{"compound": "α-GaN", "system": "Ti in an interstitial position (Ti_{i}), charge +2, spin 1, about C3v symmetry, nucleus: Ga with 4 N at 1.94 to 1.98 Å, 3.79 Å from the atom with the most spin, mean of 3 alike", "method": "hybrid DFT (HSE06)", "remark": "the isotropic part lacks core polarization", "smallest-magnitude principal value of the ⁶⁹Ga hyperfine tensor [MHz]": 7.63, "intermediate-magnitude principal value of the ⁶⁹Ga hyperfine tensor [MHz]": 8.05, "largest-magnitude principal value of the ⁶⁹Ga hyperfine tensor [MHz]": 9.18}